Computed values

| formula | space group | case | functional | ionisation energy [eV] | measured |
|---|---|---|---|---|---|
| 15R-ZnS | R3m, No. 160 | (112̄0) facet | r²SCAN | 6.39 | ZnS (phase not stated): ionisation energy 7.6 eV |